La₃PtSn (space group Pnma, orthorhombic) by r2SCAN+rVV10 => heat of formation -0.90 eV/atom